Simulation summary

According to PET-OMat-S (machine-learned potential), NbLiCu4 [F-43m] has a shear modulus (Hill average) of 49.01 GPa, a Young's modulus (Hill average) of 128.5 GPa, an elastic constant C11 of 161.1 GPa, an elastic constant C12 of 88.99 GPa, an elastic constant C44 of 60.23 GPa and a Poisson's ratio (Hill average) of 0.310.
At the rev-vdW-DF2 level, monoclinic Mo3S3Se2Te [Cm] (biaxially strained by +1.5% in the (001) plane) shows a calculated band gap of 0.66 eV.
According to HSE06, La2Sc3P4As [Imm2] (+1.6% biaxial strain in the (010) plane) has a density of states within about 0.2 eV of the Fermi level of 0.051 states/eV per atom, an energy relative to the unstrained cell of 7.191 meV/atom and a mean in-plane stress, positive in tension of 3.050 GPa.
At the HSEsol level, cubic Ti3Sn [Pm-3m] (+0.5% strain applied along the [111] axis) shows a calculated band gap of 0.00 eV.
At the PET-OMat-S (machine-learned potential) level, tetragonal AuZn2AlTe4 [I-42m] (remark: without LO-TO splitting) shows a top optical phonon of 299 cm-1.
At the PBEsol level, Ba2AlNbO6 [Fm-3m] (+2.4% uniaxial strain along [111]) shows an energy relative to the unstrained cell of 6.665 meV/atom and a uniaxial stress, positive in tension of 7.042 GPa.
At the LDA (VWN) level, monoclinic V2CAsP [P2/m] (remark: doubtful: it includes the strain energy of another functional's geometry) shows an energy of mixing from V2CAs2 and V2CP2 in the R-3m structure of 35.26 meV/atom.
At the r2SCAN+SOC level, MgAg2Al2 [C2/m] shows a calculated band gap of 0.00 eV.
According to r2SCAN, tetragonal ordered Cs0.5Rb0.5SrP [P4mm] (remark: without LO-TO splitting) has a top optical phonon of 203 cm-1.
According to rSCAN, tetragonal NaRbK2OI2 [I4mm] has a volume of 34.4 Å³/atom.
According to r2SCAN, rhombohedral ordered Cd0.75Zn0.25S0.75Se0.25 [R3m] has a hole mass (harmonic mean over directions) of 0.365 m_e.
At the r2SCAN level, orthorhombic ordered In0.8Al0.2P0.8As0.2 [Imm2] shows a volume of 25.1 Å³/atom.
At the SevenNet-0 (machine-learned potential) level, Hf2PbC MAX phase shows a volume of 18.2 Å³/atom.
According to rev-vdW-DF2, Zr2As [I4/mmm] has a density of states within about 0.2 eV of the Fermi level of 0.624 states/eV per atom.
At the TASK level, monoclinic MoP2 [C2/m] (biaxially strained by -3% in the (001) plane) (remark: doubtful: the average over energy may be far from the value at the Fermi level itself, and can even change the other way) shows a density of states within about 0.2 eV of the Fermi level of 0.162 states/eV per atom.
According to rVV10, monoclinic ZnCP2 [C2/m] has a volume of 19.1 Å³/atom.
At the PBEsol level, tetragonal Sc8Si5C [I-4] (remark: doubtful: the cell and its end members may not have kept one structure) shows an energy of mixing from Sc4C3 and Sc4Si3 in the I-43d structure of 75.82 meV/atom.
According to PBEsol, Sr2OBrI [C2/m] has a lowest optical phonon at the zone centre (negative if imaginary) of 35.06 cm⁻¹, a mean electronic relative permittivity of 3.380 and a long-wavelength refractive index (mean over directions) of 1.838.
According to PBEsol, tetragonal Ca3PN3 [P4/mmm] has an energy of formation of -0.80 eV/atom.
According to r2SCAN, TiRh4Zn2Ge [P4/mmm] has a resistivity from phonons at 300 K (in the basal plane) of 13.41 μΩ cm, a resistivity from phonons at 300 K (along c) of 10.26 μΩ cm, an electron-phonon coupling constant λ of 0.154 and an electrons' mean free path at 300 K of 18.70 nm.
According to SevenNet-0 (machine-learned potential), cubic Sr2RuAlO6 [Fm-3m] (remark: not the ground state) has a volume of 11.8 Å³/atom.
According to PBEsol, Ni2In-type Mg2Sn [P63/mmc] has a density of states within about 0.2 eV of the Fermi level of 0.416 states/eV per atom, a Drude plasma energy (mean over directions) of 7.860 eV, a Drude plasma energy (in the basal plane) of 8.088 eV, a Drude plasma energy (along c) of 7.383 eV, a resistivity times mean free path, ρλ (mean over directions) of 9.729 10⁻¹⁶ Ω m² and a resistivity times mean free path, ρλ (in the basal plane) of 9.496 10⁻¹⁶ Ω m².
According to HSE06+D3(BJ), trigonal TiVI6 [P-31m] (at the lattice parameters of ZrVI6) has a net moment of 0.38 μB/atom.
According to HSE06, RbScZnBr6 [P312] has a calculated smallest direct gap of 4.287 eV.
According to LDA, tetragonal Fr2RhF5 [P4/mmm] has a net moment of 0.04 μB/atom.
At the HISS level, orthorhombic Ti2V2CN3 [Cmmm] shows a density of states within about 0.2 eV of the Fermi level of 0.250 states/eV per atom.
At the r2SCAN level, orthorhombic MgSeO4 [Cmcm] shows a lattice constant a of 5.442 Å, a lattice constant b of 8.194 Å, a lattice constant c of 6.476 Å, a density of 3.847 g/cm³, a mean distance to the nearest neighbour of 1.708 Å and a shortest distance from Mg to another atom of 2.016 Å.
At the SevenNet-l3i5 (machine-learned potential) level, hexagonal TiAg2Ga [P63/mmc] shows an elastic constant C44 of 18.79 GPa, a Poisson's ratio (Hill average) of 0.434, a longitudinal speed of sound in a polycrystal of 3.923 km/s, a transverse speed of sound in a polycrystal of 1.337 km/s and an elastic Debye temperature of 174.1 K.
At the HSE06 level, orthorhombic Ba2CdBiAs [Cmc21] shows a calculated band gap of 0.41 eV.
At the r2SCAN level, CaAl2Te2Se2 [Pnc2] shows an energy of formation of -1.15 eV/atom.
According to SevenNet-l3i5 (machine-learned potential), orthorhombic Rh2Ni3 [Immm] (biaxially strained by -1.5% in the (100) plane) has a lowest optical phonon at the zone centre (negative if imaginary) of 93.52 cm⁻¹.
According to PBEsol, orthorhombic TaNb3AsBi3 [Pmm2] (remark: without LO-TO splitting) has a top optical phonon of 239 cm-1.